Simulation summary

crystal & system & theory & remark & result \\
\hline
a shorted capacitor of polar (Pca21) Hf0.5Zr0.5O2 (001) between Nb(110) electrodes & 8 cation planes thick, ordered alloy, bcc Nb strained to fit the film, abrupt single-domain model, polarization counted from cubic fluorite & LDA on r2SCAN+rVV10 geometries & the same calculation in r2SCAN+rVV10 missed its lab check; includes any change in the interface's bonding & switching-induced shift of the electron injection barrier (P away from minus toward the electrode) 0.18 eV \\
orthorhombic (Pca2_1) Hf0.5Zr0.5O2(001) ferroelectric capacitor with Mo(110) electrodes at zero bias & 8 cation planes thick, ordered alloy, bcc Mo strained to fit the film, abrupt single-domain model, polarization counted from cubic fluorite, with 1 O removed for each outermost cation at its top interface, at the bottom electrode & RPBE on r2SCAN+rVV10 geometries & the same calculation in r2SCAN+rVV10 missed its lab check; includes any change in the interface's bonding & switching-induced shift of the electron injection barrier (P away from minus toward the electrode) -0.10 eV \\
orthorhombic (Pca2_1) Hf0.5Zr0.5O2(111) ferroelectric capacitor with Ru(0001) electrodes at zero bias & 6 cation planes thick, ordered alloy, hcp Ru strained to fit the film, abrupt single-domain model, polarization counted from cubic fluorite, with Ta in place of all the outermost cations and 1/2 O added for each outermost cation at its top interface, at the bottom electrode & PBEsol on r2SCAN+rVV10 geometries & the same calculation in r2SCAN+rVV10 missed its lab check; includes any change in the interface's bonding & switching-induced shift of the electron injection barrier (P away from minus toward the electrode) -0.30 eV \\
orthorhombic (Pca2_1) Hf0.5Zr0.5O2(001) ferroelectric capacitor with Zr(0001) electrodes at zero bias & 8 cation monolayers, chemically ordered, hcp Zr epitaxially strained to the ferroelectric, atomically sharp interfaces, monodomain, P referenced to the Fm-3m fluorite phase & PBEsol with a finer k-mesh on r2SCAN+rVV10 geometries & the same calculation in r2SCAN+rVV10 missed its lab check; the electrode is strained by up to 6.6%; an electrode reconstructed; includes any change in the interface's bonding & switching-induced shift of the electron injection barrier (P away from minus toward the electrode) -0.43 eV \\
a shorted capacitor of tetragonal (P4mm) PbTiO3 (001) between Rh-ended RhAl(001) electrodes & 16 cation planes thick, ending in TiO2 below and PbO above, CsCl-type RhAl strained to fit the film, abrupt single-domain model, at the bottom electrode & LDA on r2SCAN+rVV10 geometries & the same calculation in r2SCAN+rVV10 missed its lab check; the electrode is strained by up to 7.8%; carriers spilled into the film in r2SCAN+rVV10, so barriers and fields reflect a pinned band edge, not the interface; includes any change in the interface's bonding & switching-induced shift of the electron injection barrier (P away from minus toward the electrode) 1.10 eV \\
a shorted capacitor of wurtzite Al0.67Sc0.33N (0001) between V(001) electrodes & 8 cation planes thick, ordered alloy with zigzag chains of the rarer cation, bcc V strained to fit the film, single domain & spin-polarized r2SCAN+rVV10 on geometries relaxed without spin & the same calculation in r2SCAN+rVV10 missed its lab check; the electrode is strained by up to 5.4%; an interface reacted; a band edge is near the Fermi level in r2SCAN+rVV10, so carriers may spill into the film; includes any change in the interface's bonding & switching-induced shift of the electron injection barrier (P away from minus toward the electrode) 0.82 eV \\
shorted MIM capacitor with a wurtzite Al0.67Sc0.33N(0001) dielectric and Al(111) electrodes & 8 cation planes thick, ordered alloy with zigzag chains of the rarer cation, fcc Al strained to fit the film, abrupt single-domain model, with 1 N removed and 1 O added for each outermost cation at its top interface, at the top electrode & r2SCAN+rVV10 & this method missed its lab check; an electrode reconstructed; carriers spilled into the film in r2SCAN+rVV10, so barriers and fields reflect a pinned band edge, not the interface; includes any change in the interface's bonding & switching-induced shift of the electron injection barrier (P away from minus toward the electrode) 1.10 eV; n-type Schottky barrier shift for P away from the electrode relative to P toward it, rescaled to a thick ferroelectric layer 1.13 eV; effective interfacial screening length 0.047 Å \\
capacitor at V = 0 (film: wurtzite Al0.67Sc0.33N (0001), both electrodes: TiN (111) with Ti termination) & 8 cation planes thick, ordered alloy with zigzag chains of the rarer cation, rock-salt TiN strained to fit the film, abrupt single-domain model, with 1 N added for each outermost cation at its top interface, at the top electrode & TASK on r2SCAN+rVV10 geometries & the same calculation in r2SCAN+rVV10 missed its lab check; the electrode is strained by up to 5.6%; an electrode reconstructed; includes any change in the interface's bonding & switching-induced shift of the electron injection barrier (P away from minus toward the electrode) 0.07 eV \\
short-circuited TiN(111)/Hf0.5Zr0.5O2(001)/TiN(111) capacitor with a polar Pca2_1 film and Ti-terminated electrodes & 8 cation planes thick, ordered alloy, rock-salt TiN strained to fit the film, abrupt single-domain model, polarization counted from cubic fluorite, with 1/2 N added for each outermost cation at its top interface, at the top electrode & LDA on r2SCAN+rVV10 geometries & the same calculation in r2SCAN+rVV10 missed its lab check; a band edge is near the Fermi level in r2SCAN+rVV10, so carriers may spill into the film; includes any change in the interface's bonding & switching-induced shift of the electron injection barrier (P away from minus toward the electrode) 0.67 eV \\
capacitor at V = 0 (film: wurtzite Al0.67Sc0.33N (0001), both electrodes: NiSi2 (111) with Si termination) & 8 cation planes thick, ordered alloy with zigzag chains of the rarer cation, fluorite-type NiSi2 strained to fit the film, abrupt single-domain model & PBEsol with a finer k-mesh on r2SCAN+rVV10 geometries & the same calculation in r2SCAN+rVV10 missed its lab check; includes any change in the interface's bonding & switching-induced shift of the electron injection barrier (P away from minus toward the electrode) -0.04 eV \\
Pt(001)/P4mm-PbTiO3(001)/Pt(001) junction in short circuit & single-domain TiO2-terminated slab at -1% biaxial misfit strain, 17 cation layers thick, fcc Pt constrained to the slab's in-plane lattice, abrupt contacts & TASK on r2SCAN+rVV10 geometries & the same calculation in r2SCAN+rVV10 missed its lab check; includes any change in the interface's bonding & switching-induced shift of the electron injection barrier (P away from minus toward the electrode) 0.10 eV \\
shorted MIM capacitor with a wurtzite Al0.67Sc0.33N(0001) dielectric and Pt(001) electrodes & sharp-interface monodomain model, 8 cation planes, ordered supercell with zigzag minority-cation chains, Pt (fcc, Fm-3m) strained to the film's in-plane cell & PBEsol with a finer k-mesh on r2SCAN+rVV10 geometries & the same calculation in r2SCAN+rVV10 missed its lab check; the electrode is strained by up to 5.8%; includes any change in the interface's bonding & switching-induced shift of the electron injection barrier (P away from minus toward the electrode) -0.20 eV \\